First-principles data

Calculations on Sc(HCO2)3 (R-3c) with r²SCAN+rVV10 yield a V_zz(Sc) of -1.78 ×10²¹ V/m², an EFG asymmetry parameter η at the Sc site of 0.00, a Sc quadrupolar coupling constant C_Q (absolute value) of 9.49 MHz, a highest nuclear quadrupole resonance frequency of scandium of 2.03 MHz, a V_zz(H) of 2.58 ×10²¹ V/m² and an EFG asymmetry parameter η at the H site of 0.05.